Compound, System, Functional, Remark, Decadic logarithm of the barrier-crossing frequency per vacant site in s⁻¹ from the gas at 1 Torr and 25 °C, Decadic logarithm of the barrier-crossing frequency per vacant site in s⁻¹ from the gas at 1 Torr and 250 °C, Decadic logarithm of the barrier-crossing frequency per vacant site in s⁻¹ from the gas at 1 Torr and 600 °C, log base 10 of the per-second reaction rate constant of the adsorbed species at 25 °C, log base 10 of the per-second reaction rate constant of the adsorbed species at 250 °C, log base 10 of the per-second reaction rate constant of the adsorbed species at 600 °C
(2×1) Si(100) with one hydrogen atom chemisorbed on each atom of the surface dimers, "etch step (*O)2(*SiH)SiH + HCl(g) → (*O)(*SiH)SiHCl + *OH (HCl breaking the Si-O back bond; O inserted in two of its back bonds), 1.18 nm² surface cell", transition-state theory on rev-vdW-DF2//r2SCAN+rVV10, r2SCAN+rVV10 missed its lab check on barriers, -2.6, -0.5, 0.7, 2.5, 6.4, 8.4